compound; symmetry; system; method; frequency of the lowest Γ-point optical mode (negative values denote imaginary frequencies) [cm-1]; lattice thermal conductivity at room temperature, averaged over x, y and z [W/m-K]; κ_lat ⊥ c at room temperature [W/m-K]; κ_ph ∥ c at room temperature [W/m-K]; mean phonon thermal conductivity κ_ph at room temperature, excluding phonon-isotope scattering [W/m-K]
ZnBeSe2; #156; -1.5% uniaxial strain along [0001]; GGA-PBEsol; 70.57; 23.47; 25.73; 18.94; 25.90